Simulation summary

Task: estimate the r2SCAN+rVV10 result for BaZnBi3 (Pmn21, orthorhombic).
Answer: position of the reflectivity dip 470 nm and reflectivity at the bottom of the spectral dip 46 %

Task: estimate the r2SCAN+rVV10 result for La6GeAs3P2 (C2/m).
Answer: position of the reflectivity dip 470 nm and reflectivity at the bottom of the spectral dip 28 %

Task: estimate the r2SCAN meta-GGA result for Y2Cu3ZnGa4 (P-4m2, tetragonal).
Answer: position of the reflectivity dip 590 nm and reflectivity at the bottom of the spectral dip 44 %

Task: estimate the r2SCAN meta-GGA result for La2RhIn8 (P4/mmm).
Answer: position of the reflectivity dip 740 nm and reflectivity at the bottom of the spectral dip 64 %